When monoclinic C13H9BrN2O2Se (P2_1/c) is calculated with HSE06+D3, the effective mass of electrons is 6.43 mₑ.
We ran optB88-vdW on orthorhombic BaMo2O11Se2 (Cmc2_1) (under biaxial strain of +2.25% in the (010) plane) and found that its effective mass of electrons is 2.23 mₑ.
We ran DFT (PBEsol) on MgZn5S3Te3 (P3m1) (+0.75% uniaxial strain along [11-20]) and found that its effective mass of electrons is 0.13 mₑ.
We ran DFT (LDA) on monoclinic ordered WSe1.25Te0.75 (Cm) (uniaxial strain ∥ [010]: +3.6%) and found that its effective mass of electrons is 0.49 mₑ.
When monoclinic I3SbZn3 (Pm) is calculated with optB88-vdW, the effective mass of electrons is 0.16 mₑ.
We ran LAK on monoclinic GeSi13 (Cm) (uniaxial strain ∥ [010]: +1.6%) and found that its effective mass of electrons is 0.29 mₑ.
When orthorhombic ordered MgSb0.5As1.5 (Cmc2_1) (external pressure of 2 GPa) is calculated with hybrid DFT (HSE06), the effective mass of electrons is 0.35 mₑ.
In the lab, unstrained SeZn (F-43m) shows an electron mass of 0.14 m_e (298 K). When wurtzite SeZn (P6_3mc) (uniaxial strain ∥ [1-100]: -2.25%) is calculated with optB88-vdW, the effective mass of electrons is 0.09 mₑ.
We ran r2SCAN+D3(BJ) on C6H17PN2O5 (P-1) and found that its effective mass of electrons is 0.83 mₑ.
We ran DFT (PBEsol) on triclinic HgMg2STe4Zn2 (P1) and found that its effective mass of electrons is 0.10 mₑ.
Experiment gives unstrained SZn (hexagonal (C6v)) an electron mass of 0.28 m_e (single crystal). We ran DFT (LDA) on 15R-SZn (under biaxial strain of +1.5% in the (0001) plane) and found that its effective mass of electrons is 0.17 mₑ.
When CuPN2 (I-42d) is calculated with DFT (PBEsol), the effective mass of electrons is 0.42 mₑ.
We ran PBEsol+D3(BJ) on monoclinic C14H8N2 (P2_1) (external pressure of 3 GPa) (remark: doubtful: this method may have relaxed the cell to another structure than the given one) and found that its effective mass of electrons is 2.09 mₑ.
We ran OFR2 on CsHgAlF6 (P312) and found that its effective mass of electrons is 0.81 mₑ.
We ran DFT (LDA) on trigonal CdCrI6Tl (P312) and found that its effective mass of electrons is 0.64 mₑ.
We ran DFT (r2SCAN) on Ba3ZrTi2O9 (Amm2) (at 12 GPa) and found that its effective mass of electrons is 0.64 mₑ.
When trigonal F6Mn2Pb (P-31m) (keeping the PbCo2F6 lattice) is calculated with r2SCAN+rVV10, the effective mass of electrons is 0.62 mₑ.
When triclinic C14H14N4O4 (P-1) (external pressure of 1 GPa) is calculated with HSE06+D3(BJ) (remark: doubtful: the cell isn't fully relaxed), the effective mass of electrons is 2.82 mₑ.
We ran DFT (LDA) on trigonal Ba3CaHf2O8 (P-3m1) and found that its effective mass of electrons is 0.41 mₑ.
When monoclinic I6Pb5Se2 (C2/m) is calculated with DFT (LDA), the effective mass of electrons is 0.45 mₑ.
We ran r2SCAN+D4 on C8H18As2O4 (C2/m) and found that its effective mass of electrons is 4.26 mₑ.
When cubic BeTe (F-43m) (uniaxial strain ∥ [110]: -1.2%) is calculated with GAM (remark: doubtful), the effective mass of electrons is 0.41 mₑ.
When monoclinic Cd6S2Se3Te (Pm) is calculated with DFT (PBEsol), the effective mass of electrons is 0.06 mₑ.
When monoclinic ordered GeTe0.5S1.5 (C2) (uniaxial strain ∥ [010]: -0.5%) is calculated with WC, the effective mass of electrons is 0.79 mₑ.
We ran DFT (r2SCAN) on trigonal AsCaO6V (P312) and found that its effective mass of electrons is 1.09 mₑ.
When C26H20N2O4Se4 (C2/c) is calculated with optB88-vdW, the effective mass of electrons is 2.43 mₑ.
We ran DFT (PBEsol) on Sn2MgO3 (Pmn21) (-1% biaxial strain in the (001) plane) and found that its effective mass of electrons is 0.37 mₑ.
We ran DFT (r2SCAN) on tetragonal C2In4SSe (I-4) and found that its effective mass of electrons is 0.08 mₑ.
We ran DFT (r2SCAN) on rhombohedral AlAsIn4P4 (R3m) (under biaxial strain of +1% in the (11-20) plane) and found that its effective mass of electrons is 0.08 mₑ.
We ran TM on monoclinic Al2F8Hf (C2/m) (+2% (010) biaxial strain, out-of-plane dimension fixed) (remark: doubtful) and found that its effective mass of electrons is 5.31 mₑ.
We ran DFT (r2SCAN) on monoclinic Cd3SSe3TeZn2 (Cm) and found that its effective mass of electrons is 0.11 mₑ.
We ran mTASK on tetragonal BaLa2O5Pd (P4/mbm) (remark: doubtful) and found that its effective mass of electrons is 5.01 mₑ.